Mg2SSe in P-4m2
functional: PBEsol
calculated band gap: 2.7 eV

RbScTe2 in P63/mmc, #194
functional: LDA
formation energy: -1.3 eV/atom

Pb3Sn3SeS5 in Cm, -0.75% biaxial strain in the (100) plane
functional: HSE06
remark: without LO-TO splitting
highest zone-center phonon frequency: 240 cm-1

YCoAl5 in P4/mmm, +2% uniaxial strain along [100]
functional: PBEsol
lowest optical phonon at the zone centre (negative if imaginary): 151.8 cm⁻¹

FrScS2 in P63/mmc, #194
functional: HSE06
elastic Debye temperature: 265.2 K

W2TiMoSe8 in Pmm2
functional: r2SCAN
density of states within about 0.4 eV of the Fermi level: 0.292 states/eV per atom

K3AuS2 in R-3c, #167
functional: PBEsol
volume: 31 Å³/atom

AgCuAsO4 in I-4, #82, shear strain of +1.5% between the [100] and [001] directions
functional: SevenNet-0 (machine-learned potential)
energy relative to the unstrained cell: 0.157 meV/atom
shear stress: 0.229 GPa

TlInCl2F4 in C2/m
functional: r2SCAN
mean distance from the In site to its 4 nearest neighbours: 2.073 Å

ordered GaP0.875As0.125 in P3m1, #156
functional: HSE06
calculated band gap: 1.9 eV

Hf4PdGa in I422, #97
functional: r2SCAN
resistivity times mean free path, ρλ (along c): 10.58 10⁻¹⁶ Ω m²

KNaBa2Br6 in R3, #146, biaxial ε∥ = +1.5%, (0001) plane
functional: r2SCAN
lowest optical phonon at the zone centre (negative if imaginary): 42.96 cm⁻¹
mean electronic relative permittivity: 2.656
long-wavelength refractive index (mean over directions): 1.630
birefringence (extraordinary less ordinary index): -0.014